Computed values

[HSE06] ZnAu2Sc (Fm-3m), Nb_Sc center, 25% Nb: density of electronic states g(E) within roughly 0.4 eV on either side of the Fermi level = 0.376 states/eV per atom
[PBEsol] SnPdGd (P-62m) (remark: doubtful: the average over energy may be far from the value at the Fermi level itself, and can even change the other way): density of electronic states g(E) within roughly 0.4 eV on either side of the Fermi level = 0.633 states/eV per atom, DOS spin polarization near E_F = -39.44 %
[vdW-DF] TiPtAuCu (I-4m2): density of electronic states g(E) within roughly 0.4 eV on either side of the Fermi level = 0.817 states/eV per atom
[SG4] La3Pt2Ge2 (Immm): density of electronic states g(E) within roughly 0.4 eV on either side of the Fermi level = 0.848 states/eV per atom
[r2SCAN] Ti5HfC3N3 (P4mm), neutral V_C center (site 3 of 3), 48-atom cell: density of electronic states g(E) within roughly 0.4 eV on either side of the Fermi level = 0.324 states/eV per atom
[optB88-vdW] ditungsten boride (W2B) (I4/mcm): density of electronic states g(E) within roughly 0.4 eV on either side of the Fermi level = 0.549 states/eV per atom
[PBEsol] Cu2CaSrP2 (P-3m1) (remark: doubtful: it relaxed to a cell whose proportions differ from the given one's by over 8%): density of electronic states g(E) within roughly 0.4 eV on either side of the Fermi level = 0.190 states/eV per atom
[LDA] L10 manganese aluminum, Ir_Mn center, 1 in 16: density of electronic states g(E) within roughly 0.4 eV on either side of the Fermi level = 0.655 states/eV per atom, DOS spin polarization near E_F = -38.51 %, net spin magnetic moment per cell = 35.17 μ_B, maximum atom-resolved spin moment = 2.451 μ_B